formula; system; theory; remark; zero-point energy correction to the activation barrier from the adsorbed state [eV]; zero-point correction to ETS − E(separated reactants) [eV]; vibrational zero-point energy of the separated products relative to the separated reactants [eV]
α-cristobalite SiO2(101) with 4.9 single silanols per nm²; "reaction Ga-O-H* + Zr(NMe2)4 → Ga-O-Zr(NMe2)3* + HNMe2 (next cycle's ligand exchange; following O-H* + GaMe3 → O-GaMe2* + CH4 and then O-GaMe2* + H2O → O-GaMe(OH)* + CH4 and then O-GaMe(OH)* + H2O → O-Ga(OH)2* + CH4; the grafted Ga is bonded to one O and one OH of the surface), 1.63 nm² cell"; r2SCAN+rVV10; "other bonds change too; the starting surface has a lower form"; -0.10; -0.05; 0.04